{"formula": "Fe3CoAl4", "sg": "P4/mmm", "case": "pressure: 8 GPa", "xc": "rMS-RPBEl", "total magnetic moment per atom [μ_B/atom]": 0.21}
{"formula": "Pt7Ni", "sg": "Fm-3m", "case": "AFM, alternating (001) planes", "xc": "PBEsol", "total magnetic moment per atom [μ_B/atom]": 0.00}
{"formula": "PdCoPt4", "sg": "Pmmm", "xc": "PBEsol", "total magnetic moment per atom [μ_B/atom]": 0.51}
{"formula": "HfTiV2Pd12", "sg": "I4/mmm", "xc": "PBEsol", "total magnetic moment per atom [μ_B/atom]": 0.16}
{"formula": "FePtSi", "sg": "P63/mmc", "case": "keeping the FeNiSi lattice", "xc": "LDA", "total magnetic moment per atom [μ_B/atom]": 0.00}
{"formula": "Mn2Rh3Ge", "sg": "P63/mmc", "case": "keeping the Mn2Co3Ge lattice", "xc": "LDA", "total magnetic moment per atom [μ_B/atom]": 1.15}
{"formula": "Co3Si", "sg": "Fm-3m", "case": "keeping the Ru3Si lattice", "xc": "TASK", "total magnetic moment per atom [μ_B/atom]": 1.40}
{"formula": "BaIrPtO6", "sg": "P312", "case": "+0.5% biaxial strain in the (0001) plane", "xc": "r²SCAN+SOC", "total magnetic moment per atom [μ_B/atom]": 0.29}
{"formula": "Hf2CrRh", "sg": "P4/mmm", "xc": "mTASK", "total magnetic moment per atom [μ_B/atom]": 0.26}
{"formula": "SmSnO", "sg": "P4/nmm", "xc": "HSE06", "total magnetic moment per atom [μ_B/atom]": 1.68}
{"formula": "Na3CrH6", "sg": "C2/m", "case": "(001) biaxial strain, ε = -1.5%", "xc": "LDA", "total magnetic moment per atom [μ_B/atom]": 0.30}
{"formula": "Mn3As2O8", "sg": "P-1", "xc": "PBEsol", "remark": "not the ground state", "total magnetic moment per atom [μ_B/atom]": 1.15}